Calculated properties

Q: What does HSE06 on r2SCAN geometries give for a Ga atom (bonded to 4 O; 3.44 Å from the defect) at an O vacancy holding one H (charge +1; as H on metal; the missing O was bonded to 2 In and 2 Zn; nearest metals Zn at 1.8 Å, In at 2.2 Å, Zn at 2.6 Å, In at 3.1 Å and Ga at 3.1 Å) in amorphous In-Ga-Zn oxide (In:Ga:Zn = 3:1:1) (remark: such values missed their lab check; a learned potential made the glass)?
A: The gallium-71 quadrupolar coupling C_Q is 10.2 MHz.

Q: What does harmonic transition-state theory on rev-vdW-DF2 give for dissociation of adsorbed NiI into adsorbed Ni and adsorbed I on Al/Ni-terminated NiAl(110) (remark: this method missed its lab check on barriers)?
A: The 200 °C forward rate constant, log10(k/s⁻¹) is 8.1, the 300 °C forward rate constant, log10(k/s⁻¹) is 8.8, the 400 °C forward rate constant, log10(k/s⁻¹) is 9.4 and the log10 of the reverse rate constant in s⁻¹ at 300 °C, per site at unit coverages is 10.2.

Q: What does r2SCAN+rVV10 give for the reaction B-O + HF → B-F + H-O of one molecule with one B-O bond in borosilicate glass with a 4:15 molar ratio of boron to silicon (model composition Si30B8O72) (attack on B with 3 O ligands, at one bond of length 1.37 Å selected for a low TS, leaving O attached to 1 B and 1 Si at 124° relative to the bond) (remark: this method missed its lab check on reaction energies; the glass is a bond-switching model)?
A: The ΔG_rxn (25 °C, each gas at 1 bar) is -0.29 eV, the ΔG_rxn (400 °C, each gas at 1 bar) is 0.25 eV and the ΔG_rxn (900 °C, each gas at 1 bar) is 0.93 eV.

Task: estimate the HSE06 result for a nitrogen–silicon divacancy in sinoite (disilicon dinitride oxide) (lowest-energy configuration for each charge state) (remark: the supercell may bias an open shell's anisotropy; not checked against measurements).
Answer: lowest principal elastic dipole moment at charge +1 and EF = Ev (positive sign: defect expands the lattice) -43.1 eV, intermediate principal value of the force dipole tensor (elastic dipole, positive for dilation of the crystal) in the +1 charge state, EF at the valence band top -6.0 eV and largest principal value of the elastic dipole tensor in charge state +1 with the Fermi level at the VBM (positive for lattice expansion) 3.9 eV

Task: estimate the PBEsol ΔSCF on r2SCAN+rVV10 geometries result for an F atom (in CHF2; bonded to C; one of 2 alike) of reacted CF2 (turned into CHF2 (with H from the slab, on C)) on amorphous SiO2 with 4.1 Si-CH3 groups/nm² (at a coverage of 0.69/nm²) (remark: not checked against measurements; one small patch, and a learned potential made the glass; other products may be lower).
Answer: F 1s core-level shift (CLS) from the line of F bound to C in gas-phase CF2 -3.67 eV

Task: estimate the LAK on r2SCAN geometries result for an In atom (neighbours O at 2.01, 2.14 and 2.23 Å; nearest metal Zn at 2.61 Å; 2.96 Å from the defect) with the most spin in its sphere at an O vacancy holding one H (charge 0; as H on metal; the missing O was bonded to 3 In and 1 Ga; nearest metals Ga at 1.9 Å, In at 2.6 Å, In at 2.6 Å, In at 3.2 Å and Ga at 3.2 Å) in a-InGaZnO4 at a low density of 5.53 g/cm³ (remark: not checked against measurements; a learned potential made the glass; the isotropic part lacks core polarization; this form is never the stable one in HSE06).
Answer: isotropic part of the ¹¹⁵In hyperfine tensor 4634 MHz, smallest-magnitude eigenvalue of the In-115 hyperfine matrix 4526 MHz, intermediate-magnitude principal value of the ¹¹⁵In hyperfine tensor 4533 MHz and largest-magnitude principal value of the ¹¹⁵In hyperfine tensor 4843 MHz

Task: estimate the PBE0-D3(BJ) result for the gas-phase reaction SiMe(NMe2)3 → SiMe(NMe2)2 + NMe2 (remark: not checked against measurements).
Answer: bond dissociation enthalpy at 298 K 385.3 kJ mol⁻¹ and entropy of reaction at 298 K and 1 bar 208 J/(mol K)

Task: estimate the PBEsol result for randomly placed C atoms on N sites in titanium(III) nitride [Fm-3m] (c = 2.9/100 per lattice site, or 6% relative to N sites only).
Answer: root mean square deviation (RMSD) of atomic positions from the lattice sites 0.01 Å and largest principal strain against the perfect crystal at equal volume (in any cell, uncertain by up to 2 points) 0.2 %

Task: estimate the r2SCAN result for the In-Rh pair (In on Cu's site and Rh on Cu's site) in copper [Fm-3m] (supercell size: 108 sites) (remark: not checked against measurements; only an order of magnitude, with no vibrational entropy).
Answer: common logarithm of the equilibrium pair formation constant at 100 °C (pairs over the product of unbound solutes, each normalised per host atom, at infinite dilution) 3.0 and common logarithm of the equilibrium pair formation constant at 400 °C (pairs over the product of unbound solutes, each normalised per host atom, at infinite dilution) 2.3

Q: What does transition-state theory on r2SCAN+rVV10 (no better than guessing on published processes) give for the initial uptake of Mo(CO)6 after the inhibitor methanesulfonic acid (100 Pa; a full layer wherever it stays) on bare Mo(110) versus amorphous Si3N4 with surface densities of 4.3 nm⁻² NH2 and 4.3 nm⁻² NH (precursor pressure of 10 Pa) (remark: this method missed its lab check on sticking probabilities; first steps on ideal surfaces, not a film's selectivity; one patch of a glass that a learned potential made; the slab has a lower form; this approach missed its lab check on selectivity; uptake on Mo(110) may be too low; uptake on Si3N4 may be too high)?
A: The orders of magnitude by which uptake on Mo(110) is faster than on Si3N4 at 150 °C is -4.7, the orders of magnitude by which uptake on Mo(110) is faster than on Si3N4 at 250 °C is -4.6 and the orders of magnitude by which uptake on Mo(110) is faster than on Si3N4 at 350 °C is -4.5.

Task: estimate the r2SCAN result for an O atom (bonded to 1 Ga and 2 Zn; 3.85 Å from the defect) at interstitial H (charge -1; as a hydroxyl; nearest metals Zn at 2.5 Å, Zn at 2.5 Å, Zn at 2.6 Å, Zn at 2.8 Å and Zn at 3.0 Å) in amorphous In-Ga-Zn-O (In:Ga:Zn = 1:3:6) (remark: not checked against measurements; a learned potential made the glass; it may ionize in a larger cell; metals trap two of the electrons, and in HSE06 such forms are almost never as stable as charge +1; without the cell's charged background, about 0.2 eV higher per unit of positive charge; with the core hole its sign may differ).
Answer: O 1s binding energy shift without final-state effects, relative to the O average in the defect-free film -0.63 eV and initial-state ΔBE(O 1s) vs. the same atom without the defect -0.55 eV

Task: estimate the RPBE on rescaled rev-vdW-DF2 geometries result for Al_Rh in Rh(111) (site depth 2.2 Å) (remark: the same calculation in rev-vdW-DF2 missed its lab check on pure metals).
Answer: E_f(Al_Rh) with respect to solid Al and Rh -2.10 eV and solute segregation energy (zero at the corresponding site 4.3 Å deep, negative where this site is more stable) -0.41 eV

Task: estimate the rev-vdW-DF2//PBE0-D3(BJ) result for the gas-phase reaction cyclo[CH(SiCl3)CHCHCHCH] → cyclo[C(SiCl3)CHCHCHCH] + H (remark: not checked against measurements).
Answer: ΔH_rxn at 298 K 344.5 kJ mol⁻¹

Task: estimate the r2SCAN ΔSCF on r2SCAN+rVV10 geometries result for an N atom (in C6H18N3Si; bonded to 2 C and Si; one of 3 alike) of reacted SiH(NMe2)3 (split into C6H18N3Si (on O) and H (on Ru)) on Ru(0001) with one hcp-bound O atom per four top-layer Ru atoms (2×2 periodicity) (at a coverage of 0.99/nm²) (remark: not checked against measurements; other products may be lower; the hole is probably overscreened in this small cell).
Answer: N 1s core-level shift relative to N bonded to 2 C and Si in gas-phase SiH(NMe2)3, with the work function of the adsorbate-free surface added 0.35 eV and final-state (screening) part of the N 1s shift (relative to N bonded to 2 C and Si in gaseous SiH(NMe2)3, after adding the adsorbate-free surface's work function) -1.78 eV

Q: What does PBEsol give for Mo_5 on clean distorted-cubic TaN(100) (best structure from the search, no reaction with the substrate) (remark: the same calculation in r2SCAN+rVV10 missed its lab check; rests on an intact structure that is metastable against reacting with the surface; a soft, vacancy-free slab, unlike the real crystal)?
A: The cluster binding energy per atom vs. separated adatoms on the surface (positive = bound) is 1.57 eV, the E_detach (one atom to an isolated adatom) is 1.71 eV, the formation energy per atom relative to the bulk metal is 1.65 eV, the cluster binding energy per atom with respect to atoms in vacuum (> 0 if bound) is 5.46 eV and the E_frag (3 + 2 atoms, fragments adsorbed) is 2.57 eV.

Task: estimate the HSE06 result for V_N defect in the interface region of Al2O3 on GaN(0001) (6.2 Å into the GaN from interface 2 (N-face (000-1) GaN against Al2O3), site bonded to 4 Ga) (remark: one site in one model; a metastable level; this method missed its lab check).
Answer: (+2/+1) charge transition level above the VBM of amorphous Al2O3 1.85 eV and Ec − E(+2/+1), amorphous Al2O3 3.59 eV

Task: estimate the r2SCAN+rVV10 result for hydroxylated anatase TiO2(001) (4.7 terminal OH per nm²) with adsorbed TiF4 (undissociated, 0.78 molecules/nm²) (remark: partly dissociated, with a bond stretched by over 18%; the real surface's reconstruction is left out).
Answer: net Bader charge of the adsorbate -0.31 e and change in vacuum level on adsorption 0.13 eV

Q: What does r2SCAN+rVV10 give for a slab model of the monoclinic HfO2 (-101) surface (P21/c, free-standing, 8 cation layers) (Cl substituted for O at 2 Cl per O, 1 O replaced per 35 Å² on each face) (remark: not checked against measurements)?
A: The mean nearest-neighbor cation–anion distance in cation layer 1 from the surface (two-face average) is 2.176 Å, the mean nearest-neighbor cation–anion distance in cation layer 2 from the surface (two-face average) is 2.125 Å, the mean nearest-neighbor cation–anion distance in cation layer 3 from the surface (two-face average) is 2.125 Å and the mean nearest-neighbor cation–anion distance in cation layer 4 from the surface (two-face average) is 2.125 Å.

Task: estimate the ωB97X-D3(BJ) result for the post-reactive complex for ZrCl4 + Zn(C2H5)2 → Zr(C2H5)Cl3 + Zn(C2H5)Cl (ligand exchange, gas phase) (spin-zero state).
Answer: Zn-Cl bond distance (bond that forms during the reaction) 2.30 Å and Mayer bond index of the Zn-Cl bond that the reaction creates 0.53

Task: estimate the transition-state theory with Eckart tunneling on r2SCAN-D4//ωB97X-D3(BJ) result for the gas-phase oxidative addition Rh(acac) + CH4 → RhH(acac)(CH3) (acac: acetylacetonate) (remark: the same calculation in ωB97M-V missed its lab check on rates; a ground state's spin is unsure; needs a change of spin, so may be far slower; overstated, as the saddle lies below the reactants; may be far slower at low pressure).
Answer: log10 k_HPL (singlet pathway, T = 100 °C, k in cm³/molecule/s) -9.2, log10 k_HPL (singlet pathway, T = 200 °C, k in cm³/molecule/s) -9.2, log10 k_HPL (singlet pathway, T = 300 °C, k in cm³/molecule/s) -9.2 and log10 k_HPL (singlet pathway, T = 400 °C, k in cm³/molecule/s) -9.4

Task: estimate the LAK on r2SCAN geometries result for an H atom (of a hydroxyl; nearest O at 1.024 and 1.54 Å; its O has Zn at 1.97 Å (which has 3 O), In at 2.15 Å (6 O), In at 2.35 Å (5 O)) at an O vacancy holding two H (charge +2; as one H on metal and a hydroxyl; the missing O was bonded to 1 In, 1 Ga and 2 Zn; nearest metals Zn at 1.7 Å, Ga at 2.0 Å, Zn at 2.1 Å, In at 3.0 Å and Ga at 3.4 Å) in amorphous In-Ga-Zn-O (In:Ga:Zn = 3:1:2) (remark: such values missed their lab check, which had only other elements; a learned potential made the glass; includes a lasting rearrangement of the glass).
Answer: ²H quadrupole coupling constant C_Q 0.136 MHz and electric field gradient asymmetry parameter 0.07

Task: estimate the detailed balance with unit sticking on RPBE//rev-vdW-DF2 result for the SiH3Cl/Mo(111) adsorption system (remark: the same calculation in rev-vdW-DF2 missed its lab check on binding energies; some starts fell apart, so it may be short-lived).
Answer: log10 of the desorption rate constant in s⁻¹ at 200 °C 3.8, log10 of the desorption rate constant in s⁻¹ at 300 °C 5.9 and log10 of the desorption rate constant in s⁻¹ at 400 °C 7.4

Task: estimate the LAK on r2SCAN geometries result for an In atom (bonded to 6 O at 2.07 to 2.40 Å) in amorphous-phase In2O3 (pristine structure from quench run 2) (remark: such values missed their lab check, which had only other elements; a learned potential made the glass; the sign means little, as η is near 1).
Answer: ¹¹⁵In quadrupolar coupling constant C_Q 159 MHz

Task: estimate the r2SCAN + a Boltzmann size-effect model result for full-Heusler Ga2RhLi ((001) surface orientation, in-plane transport direction orthogonal to [110], no grain boundaries, purely diffuse surface scattering) (remark: not checked against measurements; its bulk resistivity comes from a calculation that missed its lab check).
Answer: thin-film resistivity at 295 K and 5 nm thickness 25.8 μΩ cm, thin-film resistivity at 295 K and 10 nm thickness 21.0 μΩ cm and thin-film resistivity at 295 K and 20 nm thickness 18.6 μΩ cm